[ωB97M(2)//PBE0-D3(BJ)] gas-phase reaction AlEt2Cl + HF → AlEt2F + HCl (remark: not checked against measurements; the saddle lies below the separated products; the reactants first form a complex; the barrier from the reactants' complex may be much higher): one-step enthalpic barrier at 298 K, measured from the isolated reactants = -34.3 kJ/mol
[r2SCAN-D4//ωB97X-D3(BJ)] the gas-phase protolysis SiH2Cl2 + (CH3)3CNH2 → SiHCl2NHC(CH3)3 + H2 (remark: the same calculation in ωB97M-V missed its lab check on activation energies): enthalpic barrier at 298 K from infinitely separated reactants along the singlet reaction path = 113.7 kJ/mol
[rev-vdW-DF2//PBE0-D3(BJ)] gas-phase reaction Al(N(CH3)2)2(iPr-amd) → Al(CH3CH(CH3)NC(CH2)NCH(CH3)CH3)(N(CH3)2) + HN(CH3)2, iPr-amd: N,N'-diisopropylacetamidinate (remark: the same calculation in ωB97M-V missed its lab check on main-group barriers; the saddle lies below the separated products): enthalpy barrier at 298 K for one step = 150.3 kJ/mol
[r2SCAN-D4//PBE0-D3(BJ)] gas-phase reaction PH2(NEtMe) → PH + HNEtMe (remark: not checked against measurements; the products need a change of spin): one-step enthalpic barrier at 298 K = 199.2 kJ/mol
[ωB97M-V//PBE0-D3(BJ)] gas-phase reaction NiCl2 + NH3 → NiCl(NH2) + HCl (remark: not checked against measurements; the saddle lies below the separated products; the barrier from the reactants' complex may be much higher): one-step enthalpic barrier at 298 K, measured from the isolated reactants = 71.7 kJ/mol, Gibbs free energy of activation at 298 K and 1 bar (one step, relative to separated reactants) = 105 kJ/mol, Gibbs free energy of activation at 500 K and 1 bar (one step, relative to separated reactants) = 128 kJ/mol, Gibbs free energy of activation at 700 K and 1 bar (one step, relative to separated reactants) = 150 kJ/mol
[ωB97M-V//PBE0-D3(BJ)] the gas-phase reaction Sb(OiPr)3 + H2O → Sb(OH)(OiPr)2 + iPrOH (remark: not checked against measurements; the barrier from the reactants' complex may be much higher): one-step enthalpic barrier at 298 K, measured from the isolated reactants = 32.7 kJ/mol, Gibbs free energy of activation at 298 K and 1 bar (one step, relative to separated reactants) = 82 kJ/mol, Gibbs free energy of activation at 500 K and 1 bar (one step, relative to separated reactants) = 115 kJ/mol, Gibbs free energy of activation at 700 K and 1 bar (one step, relative to separated reactants) = 148 kJ/mol
[PW6B95-D3(BJ)//ωB97X-D3(BJ)] oxidative addition Ni(CO)₃(g) + SiH₂Cl₂(g) → Ni(SiH₂Cl)Cl(CO)₃(g) (remark: the same calculation in ωB97M-V missed its lab check on activation energies): enthalpic barrier at 298 K from infinitely separated reactants along the singlet reaction path = 104.7 kJ/mol
[r2SCAN-D4//ωB97X-D3(BJ)] the gas-phase silylation SiCl4 + SiH2Cl2 → SiHCl2SiCl3 + HCl (remark: not checked against measurements): enthalpic barrier at 298 K from infinitely separated reactants along the singlet reaction path = 254.4 kJ/mol
[ωB97M(2)//PBE0-D3(BJ)] gas-phase reaction Be(OEt)2 → Be(OH)(OEt) + C2H4 (remark: not checked against measurements): one-step enthalpic barrier at 298 K = 269.0 kJ/mol
[PBE0-D3(BJ)//ωB97X-D3(BJ)] SiH₃N(CH₃)₂ + Si₂H₆ → CH₃N(CH₃)SiH₂SiH₃ + SiH₄ (silylation, gas phase) (remark: not checked against measurements): enthalpic barrier at 298 K from infinitely separated reactants along the singlet reaction path = 196.3 kJ/mol
[PBE0-D3(BJ)] gas-phase reaction SiMe(OMe)3 + HF → SiMeF(OMe)2 + MeOH (remark: not checked against measurements; the barrier from the reactants' complex may be much higher): one-step enthalpic barrier at 298 K, measured from the isolated reactants = 49.6 kJ/mol, S(TS) − ΣS(separated reactants) at 298 K and 1 bar, one step = -164 J/(mol K)
[ωB97M-V//ωB97X-D3(BJ)] gas-phase protolysis Ni(CH2CHCH2)Cp + HI → NiCpI + CH3CHCH2 (remark: this method missed its lab check on activation energies): enthalpic barrier at 298 K from infinitely separated reactants along the singlet reaction path = 57.8 kJ/mol
[optB88-vdW//PBE0-D3(BJ)] gas-phase reaction Al(MeCp)I2 → AlHI2 + cyclo[C(CH2)CHCHCHCH] (remark: the same calculation in ωB97M-V missed its lab check on main-group barriers; the saddle lies below the separated products; a bond opens before this saddle, over an unknown barrier): enthalpy barrier at 298 K for one step = 162.3 kJ/mol
[ωB97M-V//PBE0-D3(BJ)] the gas-phase reaction SiMe2(NMe2)2 + H2O → SiMe2(NMe2)(OH) + HNMe2 (remark: not checked against measurements; the barrier from the reactants' complex may be much higher): one-step enthalpic barrier at 298 K, measured from the isolated reactants = 82.5 kJ/mol, Gibbs free energy of activation at 298 K and 1 bar (one step, relative to separated reactants) = 131 kJ/mol, Gibbs free energy of activation at 500 K and 1 bar (one step, relative to separated reactants) = 164 kJ/mol, Gibbs free energy of activation at 700 K and 1 bar (one step, relative to separated reactants) = 196 kJ/mol
[ωB97M-V//PBE0-D3(BJ) in PySCF] gas-phase reaction BCl2(NiPr2) → BHCl2 + iPrN=CMe2 (remark: not checked against measurements): one-step enthalpic barrier at 298 K = 203.7 kJ/mol
[CCSD(T)//ωB97X-D3(BJ)] gas-phase addition reaction of VOCl₃ with SiH₄ giving VH(SiH₃O)Cl₃ (remark: not checked against measurements; its basis overbinds saddles with such heavy atoms, so the barrier is probably too low): enthalpic barrier at 298 K from infinitely separated reactants along the singlet reaction path = 111.1 kJ/mol
[ωB97M-V//ωB97X-D3(BJ)] the gas-phase reaction Si(OCH3)3(CH2CH2CH3) + cyclo[NHSiH2NHSiH2] → Si(OCH3)2(CH2CH2CH3)(cyclo[NSiH2NHSiH2]) + CH3OH, second reactant: a molecular model of a silazane ring of two Si; surface modeled: silicon nitride (remark: not checked against measurements; a structure keeps a stray imaginary mode): enthalpic barrier at 298 K from infinitely separated reactants along the singlet reaction path = 113.7 kJ/mol
[PBE0-D3(BJ)] gas-phase reaction Ga(tBu)3 + NH3 → Ga(tBu)2(NH2) + isobutane (remark: not checked against measurements; the barrier from the reactants' complex may be much higher): one-step enthalpic barrier at 298 K, measured from the isolated reactants = 53.3 kJ/mol, S(TS) − ΣS(separated reactants) at 298 K and 1 bar, one step = -154 J/(mol K)
[PBE0-D3(BJ)] gas-phase reaction Ge(OtBu)4 + H2O → Ge(OH)(OtBu)3 + tBuOH (remark: not checked against measurements; the barrier from the reactants' complex may be much higher): one-step enthalpic barrier at 298 K, measured from the isolated reactants = 78.2 kJ/mol, S(TS) − ΣS(separated reactants) at 298 K and 1 bar, one step = -157 J/(mol K)
[rev-vdW-DF2//PBE0-D3(BJ)] gas-phase reaction CH3NCHC(CH2)OH → CH2CCHNCH2 + H2O (remark: the same calculation in ωB97M-V missed its lab check on main-group barriers): enthalpy barrier at 298 K for one step = 306.4 kJ/mol
[CCSD(T)//PBE0-D3(BJ)] the gas-phase reaction Sb(OMe)3 + H2O → Sb(OH)(OMe)2 + MeOH (remark: not checked against measurements; the barrier from the reactants' complex may be much higher): one-step enthalpic barrier at 298 K, measured from the isolated reactants = 40.1 kJ/mol
[r2SCAN+rVV10//PBE0-D3(BJ)] the gas-phase reaction AlH2(dmap) → AlH(CH3N(CH3)CH2CH(CH2)O) + H2, dmap: 1-dimethylamino-2-propoxide (remark: the same calculation in ωB97M-V missed its lab check on main-group barriers): enthalpy barrier at 298 K for one step = 234.4 kJ/mol
[PW6B95-D3(BJ)//ωB97X-D3(BJ)] protonolysis reaction HfI₄(g) + HCl(g) → HfClI₃(g) + HI(g) (remark: the same calculation in ωB97M-V missed its lab check on activation energies): enthalpic barrier at 298 K from infinitely separated reactants along the singlet reaction path = 19.8 kJ/mol
[CCSD(T)//PBE0-D3(BJ)] the gas-phase reaction HiPr-amd → CH3CH(CH3)NC(CH3)NC(CH3)CH3 + H2, HiPr-amd: N,N'-diisopropylacetamidine (remark: the same calculation in ωB97M-V missed its lab check on main-group barriers): enthalpy barrier at 298 K for one step = 226.7 kJ/mol